First-principles data

The reaction [C6H15O3Si]* + HfI4 → I* + [C6H15O3Si]HfI3* at a full inhibitor layer of trimethoxy(propyl)silane (bound by Si(nPr)(OMe)3 → SiC6H15O3* + ½ H2; 1.9 per nm²) on clean Ru(0001) surface (cell footprint 1.57 nm², gas pressure set to 10 Pa) was studied in transition-state theory on rev-vdW-DF2//r²SCAN+rVV10 (remark: not checked against measurements; from a constrained structure, not a true saddle; the top may be a constrained point on the way into the layer; with estimated vibrations), where its log k (base 10, k in s⁻¹) for the surface reaction from the adsorbed state at 250 °C equals 10.8.
Within transition-state theory on rev-vdW-DF2//r²SCAN+rVV10, the reaction O-H* + Hf(NMe2)4 → O-Hf(NMe2)3* + HNMe2 (Hf(NMe2)4 = tetrakis(dimethylamido)hafnium) at a full inhibitor layer of bis(dimethylamino)dimethylsilane (bound by SiMe2(NMe2)2 + H* → SiC4H12N* + C2H7N; 2.0 per nm²), less one molecule per cell, on β-Si3N4(0001) with 6.0 OH and 6.0 NH per nm² (1.50 nm² cell, gas at 10 Pa) (remark: not checked against measurements; an unconfirmed saddle; the slab has a lower form; with estimated vibrations) is found to have a log k (base 10, k in s⁻¹) for the surface reaction from the adsorbed state at 250 °C of 11.7, a log10(k_rev/s⁻¹) at 250 °C of 10.8 and a log10 of the reactive uptake coefficient at 250 °C of 0.0.
Within transition-state theory on HSE06-D3(BJ)//r²SCAN+rVV10, the reaction C-H* + RuO4 → C-(RuO4·H)* at a full inhibitor layer of bis(dimethylamino)dimethylsilane (bound by SiMe2(NMe2)2 + H* → SiC4H12N* + C2H7N; 0.7 per nm²) on SiOCH model surface of methylated a-SiO2 (2.8 Si-CH3/nm², 1.4 OH/nm²) (cell footprint 1.45 nm², gas pressure set to 10 Pa) (remark: not checked against measurements; one patch of a glass that a learned potential made; the slab may have a lower form; with estimated vibrations) is found to have a log k (base 10, k in s⁻¹) for the surface reaction from the adsorbed state at 250 °C of 0.8.
The reaction Mo(cht)(CO)3 → Mo(cht)(CO)2* + CO* (Mo(cht)(CO)3 = tricarbonyl(cycloheptatriene)molybdenum) on clean Cu(111) surface (cell footprint 0.88 nm², gas pressure set to 10 Pa) was studied in transition-state theory on rev-vdW-DF2//r²SCAN+rVV10 (remark: this method missed its lab check on sticking probabilities; a higher saddle may lie on the way; the adsorbed molecule has a nearly broken bond), where its log k (base 10, k in s⁻¹) for the surface reaction from the adsorbed state at 250 °C equals 8.9.
The reaction O-H* + SiH3Cl → O-SiH2Cl* + H2 on amorphous Al2O3 surface with an OH density of 7.2 nm⁻² (cell footprint 1.11 nm², gas pressure set to 10 Pa) was studied in transition-state theory on ωB97M-V//r²SCAN+rVV10 (remark: r2SCAN+rVV10 missed its lab check on sticking probabilities; a higher saddle may lie on the way; includes a surface proton's move; one patch of a glass that a learned potential made; other bonds change too; the slab has a lower form; with estimated vibrations), where its log k (base 10, k in s⁻¹) for the surface reaction from the adsorbed state at 250 °C equals 0.8.
The reaction [C2H3O2]* + Hf(NEtMe)4 → NEtMe* + [C2H3O2]Hf(NEtMe)3* (Hf(NEtMe)4 = tetrakis(ethylmethylamido)hafnium) at a full inhibitor layer of acetic acid (bound by AcOH + OH* → C2H3O2* + H2O; 6.7 per nm²), less one molecule per cell, on amorphous HfO2 surface with an OH density of 6.7 nm⁻² (cell footprint 1.19 nm², gas pressure set to 10 Pa) was studied in transition-state theory on rev-vdW-DF2//r²SCAN+rVV10 (remark: not checked against measurements; an unconfirmed saddle; crowded by its periodic images; one patch of a glass that a learned potential made; with estimated vibrations), where its log k (base 10, k in s⁻¹) for the surface reaction from the adsorbed state at 250 °C equals -5.9.
The reaction H2 → H* + H* on bare W(110) (1.13 nm² cell, gas at 10 Pa) was studied in transition-state theory on rev-vdW-DF2//r²SCAN+rVV10 (remark: r2SCAN+rVV10 missed its lab check on barriers; the adsorbed molecule has a nearly broken bond), where its log k (base 10, k in s⁻¹) for the surface reaction from the adsorbed state at 250 °C equals 13.0.
The reaction MoCl5 → MoCl4* + Cl* at a full inhibitor layer of (dimethylamino)trimethylsilane (bound by SiMe3(NMe2) + H* → SiC3H9* + C2H7N; 3.0 per nm²) on hydroxylated m-ZrO2(-111) slab carrying 4.5 bridging OH per nm² (cell footprint 1.33 nm², gas pressure set to 10 Pa) was studied in transition-state theory on HSE06-D3(BJ)//r²SCAN+rVV10 (remark: not checked against measurements; from a constrained structure, not a true saddle; the top may be a constrained point on the way into the layer; with estimated vibrations), where its log k (base 10, k in s⁻¹) for the surface reaction from the adsorbed state at 400 °C equals 6.7.
Within transition-state theory on optB88-vdW//r²SCAN+rVV10, the reaction W(CO)6 → W(CO)5* + CO* at a full inhibitor layer of butanethiol (bound by BuSH → C4H9S* + ½ H2; 5.6 per nm²) on bare TiN(100) surface (cell footprint 1.78 nm², gas pressure set to 10 Pa) (remark: not checked against measurements; from a constrained structure, not a true saddle; its electronic state is in doubt; the inhibitors move aside, over an unknown barrier; the reference layer relaxed to a lower form; with estimated vibrations) is found to have a log k (base 10, k in s⁻¹) for the surface reaction from the adsorbed state at 250 °C of -42.8.